PBEsol gives the band of the O-H stretch of hydrogen-bonded OH bonded to three Mg (2 modes per cell) at the reacting site after the step O-H* + MoO2Cl2 → O-MoO2Cl* + HCl on hydroxylated MgO(111), with 13.1 bridging OH per nm² (A_cell = 0.9 nm²) (remark: not checked against measurements; the product may have lower forms; rough, from few k-points) an infrared band strength per cell, summed over the two in-plane axes of 460 km/mol.
transition-state theory on optB88-vdW//r2SCAN+rVV10 predicts that the reaction O-H* + HfCp2Me2 → O-Hf(C5H5)2Me* + CH4 (HfCp2Me2 = bis(cyclopentadienyl)dimethylhafnium) at a full inhibitor layer of aniline (bound by aniline + OH* → C6H6N* + H2O; 4.2 per nm²), less one molecule per cell, on amorphous HfO2 with 6.7 OH/nm² (cell footprint 1.19 nm², gas pressure set to 10 Pa) (remark: not checked against measurements; a surface atom is drawn up, over an unknown barrier; one patch of a glass that a learned potential made; with estimated vibrations) has a log10 of the net rate per site in s⁻¹ at 150 °C, ignoring competing reactions of -14.6, a log10 of the net rate per site in s⁻¹ at 250 °C, ignoring competing reactions of -12.3 and a log10 of the net rate per site in s⁻¹ at 350 °C, ignoring competing reactions of -10.8.
transition-state theory on RPBE//r2SCAN+rVV10 predicts that the etch step (*Si)2(*SiH)SnF + HF(g) + H2O(g) → (*Si)(*SiH)SnF2 + *SiH + H2O(g) (HF breaking the Sn-Si back bond, with H2O as the proton's relay; Sn in place of the reacting Si atom) on H-terminated Si(100)-(2×1), one H per dimer atom (A = 1.18 nm² per surface cell) (remark: r2SCAN+rVV10 missed its lab check on barriers) has a log10 k (k in s⁻¹) at 25 °C, starting from the adsorbed state of -15.6, a log10 k (k in s⁻¹) at 250 °C, starting from the adsorbed state of -3.8 and a log10 k (k in s⁻¹) at 600 °C, starting from the adsorbed state of 2.5.
RPBE//rev-vdW-DF2 predicts that CHC adlayer on the Ni(111) surface (lateral cell area: 0.85 nm²) (remark: not checked against measurements) has a ΔE_f per adsorbate at 1.2 nm^-2 vs. CH4(g) and H2(g), mean of 3.31 eV, a ΔE_f per adsorbate at 2.4 nm^-2 vs. CH4(g) and H2(g), mean of 3.32 eV, a ΔE_f per adsorbate at 3.5 nm^-2 vs. CH4(g) and H2(g), mean of 3.38 eV, a ΔE_f per adsorbate at 4.7 nm^-2 vs. CH4(g) and H2(g), mean of 3.43 eV, a ΔE_f per adsorbate at 5.9 nm^-2 vs. CH4(g) and H2(g), mean of 3.69 eV and a ΔE_f per adsorbate at 7.1 nm^-2 vs. CH4(g) and H2(g), mean of 3.85 eV.
B3LYP-D4/C-PCM predicts that the second intermediate in the aqueous cleavage of the Ge-O bond of Ge(OH)3-OSi(OH)3 (a cluster model of SiGe's oxide) by water (3 further explicit waters, in pure water, associative path; at this point: adduct) has a d(Ge–O) for the bond to the leaving group of 1.895 Å.
harmonic transition-state theory on r2SCAN+rVV10//rev-vdW-DF2 gives the reaction Ti(N(CH3)2)Cp(NH)* → TiCp(NH)* + N(CH3)2* on N/Ti-terminated TiN(100) (remark: the same calculation in rev-vdW-DF2 missed its lab check on barriers) a log10 k_fwd (s⁻¹) at 200 °C of -5.9, a log10 k_fwd (s⁻¹) at 300 °C of -2.5, a log10 k_fwd (s⁻¹) at 400 °C of -0.1 and a log10(k_rev/s⁻¹) at 300 °C, per site at unit coverages of 5.6.
r²SCAN predicts that NbIrSi (space group Pnma) (r2SCAN structure, axes b < a < c) has a ρ₀λ product along a (constant mean free path approximation) of 50.1 ×10⁻¹⁶ Ω m², a ρ₀λ product along b (constant mean free path approximation) of 37.3 ×10⁻¹⁶ Ω m², a ρ₀λ product along c (constant mean free path approximation) of 57.9 ×10⁻¹⁶ Ω m² and a resistivity × mean free path (constant MFP, based on direction-averaged conductivity) of 46.8 ×10⁻¹⁶ Ω m².
ωB97X-D3(BJ) gives the gas-phase protolysis NiCp2 + CH3OH → Ni(CH3O)Cp + CpH a reaction entropy change ΔS at 298 K and a pressure of 1 bar of 45.0 J/(mol K) and a zero-point vibrational energy contribution to the heat of reaction of -1.7 kJ/mol.